Crystal, Symmetry, Functional, Result
MgAgAu2Zn2, P-3m1, r2SCAN meta-GGA, absorptive part of the interband relative permittivity at 0.5 eV 62; absorptive part of the interband relative permittivity at 0.75 eV 48; absorptive part of the interband relative permittivity at 1 eV 49; absorptive part of the interband relative permittivity at 1.25 eV 38; absorptive part of the interband relative permittivity at 1.5 eV 21; absorptive part of the interband relative permittivity at 2 eV 8.5
BaSrHg4, P6/mmm, r2SCAN meta-GGA, absorptive part of the interband relative permittivity at 3 eV 8.4; absorptive part of the interband relative permittivity at 5 eV 3.6